DFT results

crystal & system & method & remark & initial-state O 1s core-level binding energy shift relative to the O average in the defect-free film [eV] & O 1s BE shift (initial state only, same atom, defective minus pristine) [eV] \\
\hline
amorphous oxide with a metal composition of In:Ga:Zn = 5:1:3 & O atom (bonded to 4 In; 3.64 Å from the defect) at interstitial H (charge -1; as a hydroxyl; nearest metals Ga at 2.4 Å, Ga at 2.5 Å, In at 2.6 Å, Zn at 3.0 Å and In at 3.1 Å) & r2SCAN & not checked against measurements; a learned potential made the glass; it may ionize in a larger cell; metals trap two of the electrons, and in HSE06 such forms are almost never as stable as charge +1; includes a lasting rearrangement of the glass; without the cell's charged background, about 0.2 eV higher per unit of positive charge; with the core hole its sign may differ & 0.34 & 0.10 \\
amorphous oxide with a metal composition of In:Ga:Zn = 1:1:2 & O atom (bonded to 1 In, 2 Ga and 1 Zn; 3.98 Å from the defect) at interstitial H (charge +1; as a hydroxyl; nearest metals Zn at 2.6 Å, In at 2.6 Å, In at 2.8 Å, Zn at 2.8 Å and Ga at 3.0 Å) & r2SCAN & not checked against measurements; a learned potential made the glass; without the cell's charged background, about 0.2 eV higher per unit of positive charge; with the core hole its sign may differ & 0.22 & -0.37 \\
amorphous InGaZnO4 of low density (5.53 g/cm³) & O atom (neighbours Ga at 1.84 Å (which has 4 O), Zn at 2.04 Å (5 O), In at 2.15 Å (5 O), In at 2.50 Å (5 O); 2.38 Å from the defect) at an O vacancy holding one H (charge +1; as H on metal; the missing O was bonded to 3 Ga and 1 Zn; nearest metals Ga at 2.1 Å, Zn at 2.2 Å, Ga at 2.4 Å, Ga at 2.5 Å and Ga at 3.1 Å) & r2SCAN & not checked against measurements; a learned potential made the glass; the structure isn't a minimum in HSE06; without the cell's charged background, about 0.2 eV higher per unit of positive charge; with the core hole its sign may differ & 0.34 & 0.75 \\
amorphous GaZnO_x (Ga/Zn = 1/1) & O atom (bonded to 1 Ga and 3 Zn; 3.01 Å from the defect) at interstitial H (charge +1; as a hydroxyl; nearest metals Ga at 2.2 Å, Zn at 2.4 Å, Zn at 2.5 Å, Zn at 2.6 Å and Ga at 2.7 Å) & r2SCAN & not checked against measurements; a learned potential made the glass; without the cell's charged background, about 0.2 eV higher per unit of positive charge; with the core hole its sign may differ & 0.02 & 0.13 \\
amorphous In-Ga-Zn oxide (In:Ga:Zn = 4:2:3) & O atom (bonded to 3 In and 1 Ga; 3.00 Å from the defect) at an O vacancy (charge +2; the missing O was bonded to 2 In and 1 Ga; nearest metals In at 2.3 Å, In at 2.3 Å, Ga at 2.4 Å, Zn at 2.6 Å and Zn at 3.4 Å) & r2SCAN & not checked against measurements; a learned potential made the glass; without the cell's charged background, about 0.2 eV higher per unit of positive charge; with the core hole its sign may differ & 0.95 & 0.14 \\
amorphous oxide with a metal composition of In:Ga:Zn = 5:1:6 & O atom (bonded to 4 In; 2.91 Å from the defect) at interstitial H (charge -1; as a hydroxyl; nearest metals Zn at 2.3 Å, In at 2.6 Å, In at 2.8 Å, Zn at 2.9 Å and In at 2.9 Å) & r2SCAN & not checked against measurements; a learned potential made the glass; it may ionize in a larger cell; metals trap two of the electrons, and in HSE06 such forms are almost never as stable as charge +1; without the cell's charged background, about 0.2 eV higher per unit of positive charge; with the core hole its sign may differ & -0.12 & -0.10 \\
amorphous InGaO_x (In/Ga = 3/1) & O atom (bonded to 3 In; 3.71 Å from the defect) at interstitial H (charge -1; as a hydroxyl; nearest metals In at 2.7 Å, In at 2.7 Å, In at 2.7 Å, In at 2.8 Å and In at 2.9 Å) & r2SCAN & not checked against measurements; a learned potential made the glass; it may ionize in a larger cell; metals trap two of the electrons, and in HSE06 such forms are almost never as stable as charge +1; without the cell's charged background, about 0.2 eV higher per unit of positive charge; with the core hole its sign may differ & -0.33 & -0.29 \\
amorphous oxide with a metal composition of In:Ga:Zn = 2:1:2 & O atom (neighbours In at 2.13 Å (which has 5 O), In at 2.20 Å (6 O), In at 2.22 Å (5 O), In at 2.52 Å (6 O); 2.34 Å from the defect) at an O vacancy (charge +2; the missing O was bonded to 3 In and 1 Zn; nearest metals In at 2.1 Å, Zn at 2.1 Å, In at 2.3 Å, In at 2.7 Å and In at 3.3 Å) & r2SCAN & not checked against measurements; a learned potential made the glass; without the cell's charged background, about 0.2 eV higher per unit of positive charge; with the core hole its sign may differ & -0.17 & 0.58 \\
amorphous InGaO_x (In/Ga = 1/1) & O atom (bonded to 1 In and 2 Ga; 3.02 Å from the defect) at interstitial H (charge -1; as H on metal; nearest metals In at 1.7 Å, In at 2.0 Å, Ga at 3.2 Å, Ga at 3.5 Å and In at 3.5 Å) & r2SCAN & not checked against measurements; a learned potential made the glass; usually not the lowest form at this charge; includes a lasting rearrangement of the glass; without the cell's charged background, about 0.2 eV higher per unit of positive charge; with the core hole its sign may differ & 0.05 & -0.33 \\
amorphous oxide with a metal composition of In:Ga:Zn = 2:1:1 & O atom (bonded to 2 In and 2 Ga; 2.57 Å from the defect) at an O vacancy holding one H (charge +1; as H on metal; the missing O was bonded to 2 Ga and 1 Zn; nearest metals Ga at 1.9 Å, Zn at 1.9 Å, Ga at 2.4 Å, Ga at 2.4 Å and Ga at 3.4 Å) & r2SCAN & not checked against measurements; a learned potential made the glass; without the cell's charged background, about 0.2 eV higher per unit of positive charge; with the core hole its sign may differ & 0.56 & 0.30 \\
amorphous oxide with a metal composition of In:Ga:Zn = 3:1:1 & O atom (neighbours In at 2.10 Å (which has 5 O), In at 2.16 Å (4 O), In at 2.26 Å (6 O), In at 2.45 Å (6 O); 2.27 Å from the defect) at an O vacancy (charge +2; the missing O was bonded to 3 In; nearest metals In at 2.1 Å, In at 2.2 Å, In at 2.3 Å, In at 3.2 Å and In at 3.3 Å) & r2SCAN & not checked against measurements; a learned potential made the glass; without the cell's charged background, about 0.2 eV higher per unit of positive charge; with the core hole its sign may differ & 0.60 & 1.09 \\
amorphous GaZnO_x (Ga/Zn = 2/1) & O atom (bonded to 1 Ga and 2 Zn; 3.32 Å from the defect) at an O vacancy (charge 0; the missing O was bonded to 2 Ga and 1 Zn; nearest metals Ga at 1.5 Å, Ga at 1.7 Å, Zn at 2.2 Å, Ga at 3.2 Å and Ga at 3.3 Å) & r2SCAN & not checked against measurements; a learned potential made the glass; with the core hole its sign may differ & -0.40 & 0.11 \\